Calculated properties

HfZrO4 (Pc), F on O's site next to F on O's site, polar orthorhombic phase, Hf and Zr in alternate (001) planes, charge +1, spin 1/2, on the O site with 1 Hf and 2 Zr at a mean 2.11 Å and the O site with 2 Hf and 1 Zr at a mean 2.11 Å, about C1 symmetry, nucleus: Zr with 7 O at 2.06 to 2.26 Å, 3.42 Å from the atom with the most spin by DD-PBE0 on HSE06 geometries (remark: hardly checked against measurements for such a metal; this charge is never the stable one; much of the isotropic part may be the PAW potential's error; the isotropic part is numerically unsure by about 3 MHz; the orbital term is left out, and may be large; the isotropic part lacks core polarization) -> a_iso(⁹¹Zr) -15.6 MHz
m-ZrO2, magnesium replacing zirconium paired with chlorine replacing oxygen, charge -2, spin 1/2, on the O site with 3 Zr at a mean 2.09 Å, about C1 symmetry, nucleus: Zr with 7 O at 2.03 to 2.28 Å, 3.98 Å from the atom with the most spin by PBEsol on HSE06 geometries (remark: hardly checked against measurements for such a metal; much of the isotropic part may be the PAW potential's error; the isotropic part is numerically unsure by about 3 MHz; the orbital term is left out, and may be large; the isotropic part lacks core polarization) -> a_iso(⁹¹Zr) 5.69 MHz
tetragonal ZrSiO4 (I41/amd, tetragonal), interstitial hydrogen atom paired with lanthanum replacing zirconium, charge +1, spin 1/2, about C1 symmetry, nucleus: Zr with 8 O at 2.06 to 2.30 Å, 2.22 Å from the atom with the most spin by PBEsol on HSE06 geometries (remark: this charge is never the stable one; the isotropic part is numerically unsure by about 3 MHz; the isotropic part lacks core polarization) -> a_iso(⁹¹Zr) 5.71 MHz